Calculations on CdOs5Ti6 (space group P4/mmm) with phonons alone in r2SCAN, at 300 K yield an electron mean free path λ at 300 K (r2SCAN) of 21.9 nm.
Calculations on CdSe4SiZn (space group P222) (carriers: holes, per-atom: 0.1) with r2SCAN yield a r2SCAN superconducting transition temperature at a doping of 0.1 holes per atom of 0.4 K, a Tc (anisotropic, r2SCAN, 0.1 holes/atom) of 0.5 K, a λ (r2SCAN, 0.1 holes/atom) of 0.41 and a logarithmic average phonon frequency ω_log at 0.1 holes per atom in r2SCAN of 9.2 meV.
Calculations on GeI2Y2 (space group R-3m) (temperature: 300) with derived from AMSET without the carriers' screening of phonons (r2SCAN's bands fitted to HSE06's, with spin-orbit coupling), and from the phonons' Boltzmann equation (r2SCAN+D4) yield a ZT_max (n-type, T = 900 K, κph scaled from 300 K) of 1.11.
With Boltzmann equation in PET-MAD, on a structure that the potential relaxed and DFT didn't, we obtain for Cs2SnTe4Zn (space group C2/c) (temperature: 300) a MLIP-BTE fraction of phonon thermal conductivity arising from intermode tunneling at 300 K of 41.00 %, a fractional four-phonon scattering rate Γ4/Γ_tot of heat-carrying phonons at 300 K from the Boltzmann transport equation (BTE) using an ML interatomic potential of 14.0 %, a mean free path above which phonons carry half of the heat at 300 K (Boltzmann transport, machine-learned potential) of 12.8 nm, a phonon thermal conductivity along a at 300 K from the BTE with MLIP force constants of 0.30 W/(m K), a BTE-calculated LTC along the b axis at 300 K using a machine-learning force field (MLFF) of 0.30 W/(m K) and a lattice thermal conductivity along the c axis at 300 K (BTE, MLIP) of 0.18 W/(m K).
Calculations on BaZrSi3O9 (barium zirconium silicate) (space group P-6c2) (temperature: 300) with Boltzmann equation in r2SCAN yield an average lattice thermal conductivity at 300 K from the Boltzmann transport equation with r2SCAN of 2.59 W/(m K), a minimum over directions of the lattice thermal conductivity κl at 300 K from r2SCAN Boltzmann transport of 2.19 W/(m K), a ratio of maximum to minimum directional lattice thermal conductivity at 300 K from the Boltzmann transport equation with the r2SCAN functional of 1.56, a mean ratio of phonon line width to phonon frequency at 300 K (DFT-BTE, r2SCAN) of 1.94 % and a coherence fraction κC/(κP + κC) at 300 K from r2SCAN BTE calculations of 15.14 %.
With r2SCAN+rVV10, we obtain for BaY3Te4 (space group R-3m) a volume of 32.2 Å^3/atom.
Calculations on ordered In0.25Ga1.75O3 (space group P-1) with Boltzmann equation in the hybrid HSE06 yield a lattice thermal conductivity anisotropy ratio κ_max/κ_min at 300 K (BTE, HSE06) of 1.63, a smallest principal value of the HSE06 BTE lattice thermal conductivity tensor at 300 K of 8.03 W/(m K), an average phonon linewidth-to-frequency ratio at 300 K from the Boltzmann transport equation with HSE06 of 1.47 % and a HSE06 lattice thermal conductivity κ_lat at 300 K, averaged over x, y and z of 10.41 W/(m K).
With HSE06, we obtain for B2BeO14Si3Sr4 (space group P1) a calculated E_gap of 6.54 eV.
With Boltzmann equation in r2SCAN+U, with Cu's mass set to 16, we obtain for 3R-copper scandium oxide (temperature: 300, mass of: Cu, mass: 16.0) an off-diagonal fraction of the phonon thermal conductivity at 300 K in an r2SCAN+U BTE calculation with the mass of one atomic species changed of 0.51 %, a 4ph share of the total scattering rate of heat-carrying phonons at 300 K (r2SCAN+U phonon BTE, mass substitution on one element) of 16.5 %, a phonon mean free path at 50% cumulative lattice thermal conductivity at 300 K (BTE, r2SCAN+U, one element's mass changed) of 152.9 nm, an a-axis phonon thermal conductivity κph at T = 300 K (Boltzmann transport, r2SCAN with Hubbard U, one element's mass artificially changed) of 27.52 W/(m K), a κph along b (300 K, Peierls–Boltzmann equation, r²SCAN+U, mass substitution on one element) of 27.52 W/(m K) and a c-axis lattice thermal conductivity at 300 K from the Boltzmann transport equation in r2SCAN+U with the atomic mass of one element modified of 41.24 W/(m K).
Calculations on CoFe2 (space group I4/mmm) with r2SCAN yield a volume of 11.5 Å^3/atom.
With phonons alone in r2SCAN, at 300 K, we obtain for SiTaTc (space group P-62m) an electron mean free path λ at 300 K (r2SCAN) of 1.9 nm.
Calculations on ilmenite-type zinc metagermanate (space group R-3) with r2SCAN yield a compression modulus of 195 GPa.